DFT results

Ni-for-Si substitution at the CSL interface of tetragonal WSi<sub>2</sub>(110) and TiN(111) (Ti-terminated), area per solute 0.71 nm², supercell with 4:9 surface cells, rotation angle 0.2°, in-plane strains in TiN of 1.2% and 0.4% / r²SCAN (remark: not checked against measurements; an idealized interface, with no sites tried inside the TiN; the conductor would break within itself first) / free-surface segregation energy E<sub>seg</sub>^FS (solute on the TiN fracture surface, referenced to a substitutional site in bulk WSi<sub>2</sub>, negative if bound) 0.50 eV